{"compound": "MgHfAl2", "space_group": "P4/mmm, no. 123", "system": "neutral Al-site vacancy, 32-atom simulation cell, with respect to the elemental phases", "method": "mBEEF", "remark": "doubtful: it includes the strain energy of another functional's geometry", "formation enthalpy [eV]": 1.90}